DFT results

We ran DFT (r2SCAN) on a (109)-oriented Ir3BeGa2 surface in No. 99 and found that its surface energy is 1.9 J/m².

When the (010) surface of Y2Ti3O7S2 in Amm2 is calculated with DFT (r2SCAN), the surface energy is 1.1 J/m².